Relaxed structures from a DFT study of interstitial Mg at the threading mixed (a+c) dislocation in AlN (P63mc)

They can include metastable forms and reference structures, such as a clean host or a free molecule. Learned potentials proposed many of the starting structures, and made any amorphous part.

The defect in the dipole's cell (Al336MgN336, charge +1, net moment 1 μB), relaxed in r2SCAN:
673
Lattice="18.421 -18.8895 1.8583 18.7425 18.8895 -2.6399 0 0 9.9566" pbc="T T T"
N 13.516 11.848 -1.67
N 22.909 11.657 -1.536
Al 27.477 7.252 -1.414
N 19.852 11.693 -1.402
N 16.72 11.751 -1.423
Al 25.938 9.864 -1.27
N 21.601 14.375 -1.258
N 15.435 14.527 -1.268
N 18.555 14.408 -1.204
Al 26.061 4.58 -1.055
Al 24.433 7.212 -1.084
Al 13.488 9.966 -1.149
Al 15.109 7.213 -0.996
Al 22.882 9.874 -0.994
Al 24.474 12.527 -1.012
Al 23.029 4.524 -0.851
Al 18.261 7.215 -0.88
Al 21.368 7.203 -0.91
Al 16.661 9.92 -0.92
Al 19.798 9.891 -0.877
Al 15.157 12.673 -0.88
N 20.426 17.102 -0.941
N 17.357 17.163 -0.895
Al 27.914 2.011 -0.762
Al 16.83 4.521 -0.802
Al 19.953 4.521 -0.776
Al 18.332 12.593 -0.755
Al 21.428 12.57 -0.803
Al 24.831 1.863 -0.69
Al 34.494 0.976 -0.6
Al 31.377 1.197 -0.627
Al 18.67 1.825 -0.591
Al 21.754 1.825 -0.62
Al 29.552 -0.585 -0.549
Al 17.11 15.336 -0.529
Al 20.139 15.287 -0.538
Al 26.581 -0.777 -0.449
N 31.927 4.73 -0.311
Al 18.957 18.019 -0.224
Al 9.446 0.461 -0.07
Al 33.42 3.695 -0.076
N 7.1 4.42 -0.011
Al 6.564 0.786 0.064
Al 3.51 0.873 0.082
Al 13.175 -3.676 0.227
N 28.952 4.709 0.303
N 8.837 7.107 0.299
Al 5.437 3.543 0.396
Al 30.263 -6.078 0.494
N 10.379 4.279 0.479
N 27.425 7.276 0.467
N 10.411 9.936 0.453
N 8.729 -4.662 0.634
Al 8.626 3.441 0.605
Al 30.555 4.055 0.646
N 25.895 9.893 0.614
Al 11.768 -6.367 0.704
Al 7.196 6.213 0.699
N 11.967 7.127 0.654
N 7.18 -7.271 0.793
N 26.048 4.57 0.826
N 24.412 7.217 0.803
N 13.538 9.938 0.771
Al 29.003 6.456 0.881
N 15.131 7.195 0.917
N 22.855 9.891 0.898
N 24.421 12.568 0.875
Al 10.256 -9.013 0.971
Al 10.281 -3.864 0.997
N 32.722 -1.532 1.03
N 13.677 4.42 0.961
N 23.041 4.514 1.042
Al 10.364 6.131 1.041
N 18.272 7.209 1.023
N 21.366 7.203 0.986
Al 27.468 9.029 1.04
N 16.675 9.922 0.987
N 19.789 9.903 1.022
N 15.196 12.697 1.045
Mg 30.139 -3.022 1.144
N 28.031 1.979 1.136
N 16.853 4.5 1.106
N 19.972 4.509 1.124
N 18.316 12.623 1.15
N 21.391 12.6 1.094
Al 8.751 -6.408 1.203
N 5.844 -4.573 1.176
N 24.879 1.845 1.209
Al 11.938 8.978 1.196
N 29.697 -1.004 1.251
N 34.526 1.052 1.304
N 31.412 1.339 1.285
N 12.501 1.62 1.324
N 15.602 1.77 1.306
N 18.695 1.806 1.311
N 21.786 1.808 1.281
Al 25.976 6.358 1.303
N 26.606 -0.763 1.444
Al 27.612 3.771 1.37
Al 13.556 6.263 1.42
Al 24.412 8.99 1.373
Al 13.574 11.73 1.387
N 20.086 15.329 1.36
N 17.058 15.37 1.376
Al 32.729 -3.279 1.53
N 7.807 -1.963 1.502
N 20.497 -0.9 1.508
N 23.565 -0.886 1.477
Al 12.159 3.448 1.537
Al 22.927 6.309 1.542
Al 15.089 9.011 1.476
N 4.749 -1.831 1.621
N 11.319 -1.327 1.627
N 14.344 -0.988 1.626
N 17.422 -0.912 1.553
Al 24.606 3.645 1.632
Al 16.717 6.314 1.601
Al 19.841 6.311 1.635
Al 18.235 9.006 1.598
Al 21.341 8.988 1.563
Al 16.732 11.706 1.636
Al 22.927 11.652 1.553
N 22.324 -14.388 1.719
N 19.206 -14.343 1.74
Al 7.403 -3.744 1.734
N 19.211 -3.609 1.732
N 22.28 -3.611 1.697
N 25.345 -3.582 1.731
N 28.232 -3.364 1.66
Al 34.349 -0.754 1.693
Al 15.318 3.588 1.713
Al 21.544 3.615 1.742
Al 19.857 11.678 1.678
N 18.907 18.061 1.673
N 16.159 -3.629 1.85
Al 31.307 -0.476 1.823
N 9.418 0.493 1.792
Al 18.447 3.617 1.769
N 33.374 3.762 1.797
Al 21.596 14.355 1.831
N 16.153 -14.279 1.899
N 20.926 -11.691 1.871
N 24.075 -11.739 1.926
N 19.42 -8.996 1.947
N 22.536 -9.027 1.918
N 17.831 -6.306 1.945
N 20.918 -6.319 1.852
N 24.035 -6.325 1.876
Al 23.37 0.928 1.912
Al 26.499 1.044 1.857
Al 15.539 14.416 1.909
Al 18.556 14.384 1.889
Al 18.853 -17.977 1.981
N 17.832 -11.649 1.972
N 25.684 -9.034 2.036
N 27.189 -6.263 2.042
Al 4.429 -3.64 1.999
N 6.572 0.826 1.953
Al 14.125 0.841 2.003
N 3.528 0.902 1.98
Al 17.19 0.903 1.979
Al 20.273 0.912 1.956
N 16.341 -8.976 2.121
N 13.148 -3.753 2.093
Al 25.146 -1.748 2.132
Al 28.15 -1.61 2.115
Al 29.748 1.892 2.08
Al 33.054 1.979 2.066
Al 20.414 17.078 2.141
Al 20.737 -15.295 2.229
N 14.781 -11.592 2.238
N 14.774 -6.338 2.174
Al 18.995 -1.798 2.189
Al 22.067 -1.794 2.151
Al 11.178 0.53 2.174
Al 17.36 17.132 2.188
Al 17.668 -15.26 2.315
Al 15.935 -1.819 2.271
Al 9.493 -1.478 2.335
Al 6.364 -1.01 2.289
N 5.457 3.578 2.303
Al 22.471 -12.617 2.425
N 13.269 -8.968 2.441
Al 17.719 -4.504 2.437
Al 20.771 -4.508 2.351
Al 23.853 -4.502 2.356
Al 26.988 -4.413 2.448
Al 12.897 -1.964 2.389
Al 3.276 -0.918 2.36
N 30.387 3.695 2.413
Al 19.372 -12.582 2.455
Al 20.973 -9.906 2.502
Al 24.094 -9.933 2.542
Al 19.39 -7.202 2.508
Al 22.484 -7.218 2.468
N 30.475 -6.106 2.492
N 8.644 3.448 2.496
Al 16.32 -12.538 2.642
Al 17.895 -9.88 2.611
Al 25.622 -7.202 2.559
N 11.717 -6.338 2.582
Al 14.711 -4.548 2.643
N 7.222 6.23 2.608
N 11.733 -11.584 2.663
Al 27.243 -9.938 2.738
Al 16.339 -7.199 2.681
Al 8.203 1.604 2.655
Al 5.126 1.75 2.669
Al 2.049 1.807 2.684
Al 28.804 -7.092 2.839
N 10.151 -3.654 2.768
Al 31.965 4.583 2.807
N 28.961 6.364 2.762
Al 14.845 -9.842 2.873
N 10.206 -8.988 2.853
N 27.427 8.986 2.921
Al 13.319 -12.436 3.034
Al 13.297 -7.201 3.003
N 10.42 6.133 2.963
N 8.694 -6.355 3.082
Al 11.707 -4.549 3.099
Al 7.103 4.382 3.051
N 11.981 8.968 3.113
N 27.537 3.665 3.248
N 25.934 6.31 3.19
Al 11.791 -9.836 3.259
Al 30.995 -4.476 3.335
N 32.54 -3.367 3.347
N 13.587 6.25 3.33
N 24.379 8.968 3.261
N 13.584 11.776 3.299
Al 10.267 -7.239 3.448
N 12.142 3.457 3.43
N 22.893 6.283 3.436
Al 8.805 7.091 3.357
N 15.107 9.018 3.387
N 22.909 11.657 3.442
N 24.556 3.595 3.523
Al 29.072 4.642 3.458
N 16.715 6.304 3.506
N 19.821 6.296 3.535
N 18.234 9.01 3.5
N 21.324 8.983 3.458
Al 10.374 9.905 3.507
N 16.739 11.734 3.545
N 7.298 -3.657 3.599
N 34.307 -0.734 3.582
N 15.299 3.568 3.62
N 21.503 3.583 3.64
Al 10.418 4.302 3.562
Al 27.481 7.246 3.566
N 19.854 11.696 3.576
N 31.337 -0.557 3.689
N 18.416 3.592 3.672
Al 11.948 7.129 3.715
Al 25.94 9.862 3.709
N 21.593 14.377 3.724
Al 8.85 -4.619 3.754
N 23.325 0.886 3.813
N 26.442 0.958 3.761
N 29.586 1.343 3.845
N 18.529 14.416 3.789
N 15.428 14.468 3.78
N 18.872 -17.943 3.882
Al 7.227 -7.249 3.892
N 4.357 -3.591 3.889
N 14.098 0.805 3.898
N 17.156 0.869 3.878
N 20.234 0.878 3.857
Al 26.067 4.579 3.929
Al 24.436 7.211 3.896
Al 13.51 9.927 3.851
N 25.146 -1.792 4.036
N 28.255 -1.699 4.023
N 11.158 0.559 4.049
N 33.035 2.032 3.954
Al 13.654 4.459 4.023
Al 15.116 7.201 3.987
Al 22.883 9.874 3.985
Al 24.474 12.527 3.967
N 20.419 17.102 4.042
N 20.749 -15.267 4.131
N 18.96 -1.833 4.087
N 22.044 -1.828 4.052
Al 32.74 -1.595 4.119
Al 23.034 4.522 4.128
Al 18.265 7.211 4.1
Al 21.371 7.202 4.069
Al 16.672 9.908 4.062
Al 19.8 9.891 4.103
Al 15.182 12.62 4.132
N 17.341 17.153 4.088
N 17.666 -15.224 4.21
N 20.755 -4.532 4.25
N 15.896 -1.861 4.167
N 9.436 -1.374 4.236
N 6.304 -0.954 4.191
Al 27.894 2.013 4.223
Al 16.833 4.517 4.178
Al 19.957 4.519 4.203
Al 18.332 12.593 4.228
Al 21.428 12.57 4.178
N 22.48 -12.594 4.327
Al 5.86 -4.593 4.276
N 17.679 -4.537 4.33
N 23.878 -4.525 4.26
N 12.878 -2.021 4.268
N 3.219 -0.87 4.259
Al 24.843 1.85 4.285
N 19.364 -12.563 4.351
N 20.965 -9.899 4.401
N 24.104 -9.927 4.449
N 19.363 -7.214 4.403
N 22.477 -7.224 4.372
N 27.095 -4.452 4.382
Al 29.589 -0.524 4.429
Al 34.53 0.999 4.397
Al 31.451 1.195 4.406
Al 12.503 1.685 4.395
Al 15.586 1.798 4.381
Al 18.674 1.823 4.388
Al 21.761 1.821 4.357
Al 20.12 15.288 4.445
N 16.288 -12.523 4.53
N 17.867 -9.879 4.504
N 25.638 -7.213 4.471
N 14.648 -4.588 4.526
Al 26.64 -0.809 4.541
N 8.151 1.669 4.545
Al 17.039 15.332 4.481
Al 17.398 -17.028 4.61
N 16.29 -7.222 4.57
Al 7.755 -2.038 4.604
Al 17.41 -0.89 4.632
Al 20.485 -0.886 4.586
Al 23.565 -0.876 4.557
N 2.002 1.848 4.582
N 5.083 1.796 4.567
N 27.271 -9.952 4.653
Al 4.725 -1.861 4.701
Al 11.293 -1.205 4.724
Al 14.333 -0.947 4.703
N 31.838 4.643 4.666
Al 19.248 -14.369 4.823
Al 22.348 -14.414 4.793
N 14.791 -9.873 4.76
N 28.84 -7.138 4.751
Al 19.208 -3.594 4.812
Al 22.29 -3.598 4.771
Al 25.413 -3.563 4.791
Al 18.94 18.014 4.755
N 13.236 -12.527 4.913
Al 20.941 -11.699 4.949
N 13.236 -7.238 4.887
Al 20.914 -6.306 4.93
Al 24.026 -6.31 4.95
Al 16.162 -3.604 4.936
Al 9.448 0.461 4.907
Al 33.405 3.697 4.908
Al 16.208 -14.316 4.991
Al 24.07 -11.748 4.995
Al 19.43 -8.992 5.029
Al 22.532 -9.02 4.992
Al 17.836 -6.296 5.03
N 11.619 -4.632 4.966
Al 28.642 -3.496 5
Al 6.567 0.787 5.043
N 7.098 4.418 4.966
Al 17.863 -11.662 5.058
N 11.74 -9.879 5.14
Al 25.663 -9.032 5.102
Al 27.175 -6.266 5.1
N 30.479 -4.319 5.077
Al 3.516 0.875 5.062
Al 16.363 -8.981 5.212
Al 13.177 -3.678 5.206
Al 14.818 -11.638 5.341
N 10.207 -7.278 5.326
Al 14.795 -6.319 5.27
N 28.975 4.639 5.315
N 8.833 7.098 5.274
Al 5.436 3.543 5.374
N 27.434 7.254 5.443
N 10.397 9.903 5.421
Al 13.31 -8.982 5.538
N 10.379 4.276 5.457
Al 30.368 -6.207 5.551
N 8.728 -4.663 5.613
Al 8.626 3.439 5.582
N 11.966 7.123 5.632
N 25.899 9.886 5.593
Al 11.768 -6.368 5.683
Al 30.534 3.869 5.748
Al 7.193 6.208 5.676
Al 11.786 -11.617 5.764
N 7.18 -7.272 5.771
N 26.055 4.555 5.809
N 24.416 7.211 5.782
N 13.525 9.947 5.766
N 13.677 4.419 5.94
Al 29.009 6.411 5.862
N 15.129 7.199 5.899
N 22.856 9.89 5.876
N 24.42 12.566 5.854
Al 10.257 -9.015 5.953
Al 10.281 -3.864 5.977
N 32.69 -1.588 5.993
N 23.042 4.51 6.019
Al 10.362 6.128 6.019
N 18.273 7.21 6.003
N 21.368 7.202 5.964
Al 27.471 9.013 6.016
N 16.674 9.925 5.968
N 19.788 9.905 6.001
N 15.168 12.654 6.031
N 27.945 1.938 6.098
N 16.853 4.501 6.085
N 19.972 4.509 6.103
N 18.302 12.618 6.129
N 21.386 12.599 6.073
Al 8.751 -6.409 6.182
N 5.841 -4.573 6.155
Al 32.344 -3.421 6.184
N 24.866 1.827 6.185
Al 11.931 8.974 6.178
N 29.567 -0.58 6.308
N 34.511 1.034 6.301
N 31.436 1.342 6.279
N 12.501 1.62 6.303
N 15.602 1.77 6.284
N 18.694 1.806 6.289
N 21.782 1.806 6.258
Al 25.98 6.346 6.283
N 20.049 15.325 6.34
N 26.629 -0.829 6.426
Al 27.609 3.728 6.372
Al 13.556 6.263 6.398
Al 24.413 8.986 6.351
Al 13.508 11.784 6.372
N 16.948 15.357 6.369
N 17.35 -16.989 6.508
N 7.806 -1.964 6.481
N 17.424 -0.912 6.531
N 20.5 -0.901 6.485
N 23.575 -0.894 6.456
Al 12.158 3.447 6.515
Al 22.928 6.307 6.519
Al 15.081 9.024 6.455
Al 21.34 8.988 6.541
Al 22.924 11.652 6.532
N 4.747 -1.831 6.6
N 11.319 -1.327 6.606
N 14.345 -0.989 6.604
Al 24.605 3.634 6.608
Al 16.715 6.317 6.579
Al 19.841 6.312 6.614
Al 18.231 9.01 6.577
Al 16.711 11.717 6.624
N 22.324 -14.388 6.697
N 19.205 -14.34 6.719
Al 7.401 -3.744 6.714
N 19.217 -3.61 6.709
N 22.298 -3.613 6.67
N 25.401 -3.588 6.685
Al 34.304 -0.797 6.674
Al 15.318 3.588 6.691
Al 18.446 3.617 6.747
Al 21.543 3.613 6.72
Al 19.848 11.682 6.656
Al 15.283 14.451 6.746
N 18.878 18.052 6.65
N 20.924 -11.69 6.848
N 20.919 -6.319 6.83
N 16.16 -3.63 6.828
Al 31.324 -0.558 6.791
N 9.418 0.492 6.77
Al 26.457 0.996 6.84
N 33.378 3.777 6.776
Al 21.574 14.356 6.806
N 16.139 -14.28 6.878
N 17.825 -11.651 6.95
N 24.073 -11.741 6.903
N 19.418 -8.996 6.925
N 22.535 -9.026 6.895
N 17.829 -6.309 6.924
N 24.041 -6.328 6.855
N 28.573 -3.503 6.899
N 6.571 0.825 6.932
Al 20.27 0.911 6.934
Al 23.359 0.921 6.891
Al 29.565 1.311 6.892
Al 18.489 14.386 6.853
Al 18.868 -17.971 6.963
N 25.679 -9.042 7.011
N 27.19 -6.303 7.002
Al 4.423 -3.64 6.979
Al 14.124 0.84 6.981
N 3.526 0.901 6.96
Al 17.189 0.903 6.957
N 16.333 -8.985 7.1
N 13.148 -3.755 7.071
Al 22.069 -1.797 7.126
Al 25.15 -1.765 7.115
Al 28.23 -1.643 7.084
Al 33.04 1.994 7.065
Al 20.393 17.076 7.115
Al 20.737 -15.293 7.207
N 14.756 -11.621 7.222
N 14.772 -6.341 7.153
Al 15.936 -1.82 7.249
Al 18.996 -1.799 7.166
Al 11.177 0.53 7.153
Al 17.316 17.12 7.153
Al 17.666 -15.253 7.296
Al 20.778 -4.508 7.326
Al 23.87 -4.503 7.323
Al 9.492 -1.476 7.312
Al 6.361 -1.01 7.268
Al 3.27 -0.919 7.34
N 5.457 3.576 7.281
Al 19.369 -12.581 7.433
Al 22.469 -12.618 7.403
N 13.263 -8.976 7.42
Al 22.483 -7.218 7.447
N 30.39 -6.201 7.428
Al 17.721 -4.506 7.414
Al 26.981 -4.459 7.379
Al 12.897 -1.965 7.368
Al 20.972 -9.906 7.48
Al 24.09 -9.937 7.52
Al 19.389 -7.202 7.486
Al 25.616 -7.214 7.541
N 8.643 3.447 7.474
N 30.421 3.734 7.52
Al 16.313 -12.54 7.624
N 11.72 -11.602 7.64
Al 17.892 -9.882 7.59
N 11.716 -6.342 7.561
Al 14.711 -4.55 7.621
Al 8.202 1.603 7.633
Al 5.124 1.748 7.648
N 7.22 6.226 7.586
Al 27.234 -9.954 7.716
Al 16.336 -7.204 7.659
N 10.15 -3.656 7.748
Al 2.045 1.804 7.663
N 28.952 6.384 7.736
N 10.206 -8.995 7.832
Al 28.768 -7.145 7.825
Al 31.974 4.631 7.789
Al 14.834 -9.858 7.851
Al 30.277 -4.337 7.905
N 10.418 6.132 7.942
N 27.424 8.99 7.898
Al 13.285 -12.492 8.008
Al 13.295 -7.208 7.982
Al 7.103 4.379 8.03
N 8.693 -6.358 8.06
Al 11.706 -4.552 8.078
N 32.153 -3.484 8.05
N 11.968 8.973 8.095
Al 11.788 -9.852 8.24
N 27.525 3.66 8.237
N 25.932 6.313 8.169
N 24.377 8.969 8.239
N 13.584 6.254 8.309
Al 8.802 7.087 8.337
Al 10.266 -7.245 8.426
N 12.141 3.458 8.408
Al 29.061 4.648 8.399
N 22.89 6.284 8.413
N 15.092 9.039 8.364
N 21.322 8.983 8.436
N 24.547 3.599 8.498
Al 10.418 4.303 8.541
N 16.71 6.31 8.484
N 19.817 6.299 8.513
N 18.226 9.016 8.48
Al 10.358 9.905 8.492
N 7.294 -3.658 8.578
N 34.238 -0.784 8.56
N 15.297 3.57 8.598
N 21.499 3.585 8.618
Al 8.847 -4.621 8.732
N 31.306 -0.591 8.654
N 26.42 0.976 8.744
N 18.413 3.595 8.65
Al 11.946 7.134 8.692
N 20.227 0.88 8.835
N 23.315 0.891 8.794
N 29.528 1.25 8.778
N 18.868 -17.946 8.863
Al 7.227 -7.254 8.87
N 4.345 -3.593 8.868
N 14.097 0.806 8.876
N 17.153 0.871 8.856
N 33.006 2.03 8.946
N 22.021 -1.828 9.027
N 25.097 -1.795 9.019
N 28.136 -1.667 8.951
Al 32.646 -1.708 9.046
N 11.157 0.56 9.027
Al 13.653 4.461 9.001
N 20.748 -15.269 9.109
N 15.892 -1.86 9.144
N 18.95 -1.832 9.064
N 17.665 -15.228 9.19
N 20.727 -4.535 9.224
N 23.794 -4.535 9.224
N 12.876 -2.02 9.245
N 9.434 -1.373 9.213
N 6.299 -0.955 9.169
N 3.206 -0.873 9.238
N 19.365 -12.565 9.329
N 22.478 -12.598 9.305
N 22.462 -7.233 9.349
Al 5.853 -4.594 9.254
N 17.67 -4.536 9.306
N 26.804 -4.534 9.256
N 20.962 -9.903 9.379
N 24.096 -9.937 9.427
N 19.358 -7.216 9.381
Al 12.502 1.686 9.373
Al 15.584 1.8 9.359
N 16.295 -12.518 9.509
N 17.868 -9.878 9.482
N 16.29 -7.218 9.547
N 25.604 -7.241 9.453
N 14.646 -4.587 9.504
Al 23.535 -0.87 9.537
N 8.149 1.668 9.523
N 5.079 1.796 9.546
Al 17.387 -17.036 9.59
N 27.26 -9.964 9.633
Al 7.752 -2.038 9.581
Al 17.404 -0.888 9.61
Al 20.471 -0.883 9.565
N 1.992 1.845 9.561
N 14.797 -9.859 9.734
N 28.775 -7.169 9.742
N 29.853 -4.391 9.666
Al 28.196 -3.478 9.739
Al 4.717 -1.862 9.678
Al 11.291 -1.205 9.702
Al 14.331 -0.945 9.681
Al 19.247 -14.372 9.801
Al 22.347 -14.416 9.772
Al 19.194 -3.593 9.791
Al 22.246 -3.597 9.752
Al 25.284 -3.572 9.784
N 13.25 -12.491 9.882
Al 20.941 -11.702 9.927
N 13.236 -7.235 9.865
Al 20.905 -6.307 9.907
Al 24.004 -6.315 9.924
N 11.62 -4.632 9.944
Al 16.157 -3.603 9.914
Al 16.213 -14.312 9.97
Al 24.067 -11.753 9.973
Al 17.867 -11.66 10.037
Al 19.43 -8.993 10.007
Al 22.527 -9.025 9.971
Al 17.834 -6.294 10.007
N 11.74 -9.872 10.12
Al 25.653 -9.044 10.082
Al 27.12 -6.269 10.081
Al 16.366 -8.975 10.188
Al 14.794 -6.317 10.247
Al 14.826 -11.621 10.31
N 10.207 -7.276 10.304
Al 13.311 -8.978 10.514
Al 11.786 -11.613 10.736
N 17.33 -17.001 11.485
